When orthorhombic TiF4 (No. 62) is calculated with r2SCAN+rVV10, the electron DOS effective mass is 12 m0, the effective density of states at the conduction band edge at room temperature is 1e+21 cm^-3, the gap to the next-higher conduction band is 0.00 eV, the effective mass of holes is 46 m0, the m*_DOS,h is 22 m0 and the effective valence band density of states (300 K) is 2.6e+21 cm^-3.
When triclinic C16H30NiO6 (No. 2) is calculated with r2SCAN+rVV10, the E above hull is 115 meV/atom, the cohesive energy is 4.42 eV/atom and the density ρ is 1.47 g/cm3.
When hexagonal La2PtAl3 (No. 194) is calculated with r²SCAN, the N(EF) with SOC is 0.64 per eV per atom and the atomization energy per atom with SOC is 4.74 eV/atom.
We ran r²SCAN on ZnTi5N6 (C2/m) and found that its elastic stiffness C46 is 6.6 GPa.
We ran r²SCAN on Tl2Ti3O7 (P21/m) and found that its n(Tl 6s) per atom summed over filled states is 1.8, its VBM-referenced center of mass of the occupied Tl 6s partial DOS is -2.99 eV, its n(Tl 6p) per atom summed over filled states is 0.6, its VBM-referenced center of mass of the occupied Tl 6p partial DOS is -2.73 eV, its n(Ti 3d) per atom summed over filled states is 2.0 and its VBM-referenced center of mass of the occupied Ti 3d partial DOS is -3.16 eV.
We ran r²SCAN on HfTiNbPd (P4mm) and found that its reflectance (λ = 450 nm) is 50 %, its reflectance (λ = 550 nm) is 61 %, its reflectance (λ = 633 nm) is 63 % and its reflectance (λ = 650 nm) is 64 %.
We ran r2SCAN+rVV10 on monoclinic Y6Si2SbSe3 (No. 12) and found that its g(EF) is 0.18 per eV per atom.
We ran r²SCAN on monoclinic SrZnSi (No. 12) and found that its Re εr at 633 nm wavelength is 10 and its imaginary part of the dielectric function at 633 nm is 22.